r²SCAN gives K2CuAuO4 (Amm2) an E_f of -1.02 eV atom⁻¹.
r2SCAN+SOC gives ZnY2ScC (P4/mmm) an E_f of -0.46 eV atom⁻¹.
r²SCAN gives NaGaSe2 (I-42d) an E_f of -1.02 eV atom⁻¹.
rVV10 gives Au3Ga3S3Te2Se (P31m) an E_f of -0.27 eV atom⁻¹.
SCAN predicts that NbSi3CGe3 (Pmm2) has an E_f of 0.26 eV atom⁻¹.
RPA@r2SCAN gives NbB4 (Immm) an E_f of -0.08 eV atom⁻¹.
optB88-vdW gives ScHfRhZn (P4mm) an E_f of -0.63 eV atom⁻¹.
GGA-PBEsol gives TiZn2 (P-3m1) an E_f of -0.15 eV atom⁻¹.
HSE06 predicts that MgSnZn3O5 (Imm2) has an E_f of -1.54 eV atom⁻¹.
r2SCAN+D3(BJ) gives ordered In0.5Ga0.5S (P21/m) (remark: doubtful: it includes the strain energy of another functional's geometry) an E_f of -0.64 eV atom⁻¹.
AM05 gives Cu2HfSTe2 (C2/m) (remark: doubtful: it includes the strain energy of another functional's geometry) an E_f of -0.60 eV atom⁻¹.
optB86b-vdW predicts that Zr2Al (I4/mcm) (remark: doubtful: it includes the strain energy of another functional's geometry) has an E_f of -0.32 eV atom⁻¹.